* monoclinic Sr2CdO2Br2 (C2/m, no. 12): r²SCAN+D3(BJ) (remark: doubtful) hole effective mass (harmonic mean over directions) 2.197 m_0
* tetragonal KLi2CuO2 (I4/mmm, no. 139): GGA-PBEsol (remark: doubtful) hole effective mass (harmonic mean over directions) 2.232 m_0